DFT results

| Compound | System | Functional | Result |
|---|---|---|---|
| alpha-alumina | nearest-neighbor F_O–Zr_Al pair, charge +1, spin 1/2, about C1 symmetry, nucleus: Al with 5 O at 1.76 to 2.00 Å, 2.9 Å from the atom with the most spin | HSE06 | ²⁷Al CQ 5.38 MHz; quadrupolar asymmetry parameter ηQ 0.73; spin-up minus spin-down electron count in the atom's Voronoi cell 0.035 electrons; l = 0 projected spin population in the atom's PAW sphere 0.001 electrons; PAW-sphere p spin population of the atom 0.007 electrons; d-orbital spin population in the atom's PAW sphere 0.006 electrons |
| aluminum nitride (AlN) | Pt_Al, charge +1, spin 1, about C3v symmetry, nucleus: Al with 4 N at 1.88 to 1.90 Å, 5.39 Å from the atom with the most spin, mean of 3 alike | r2SCAN on HSE06 geometries | ²⁷Al CQ 1.86 MHz; spin-up minus spin-down electron count in the atom's Voronoi cell -0.001 electrons |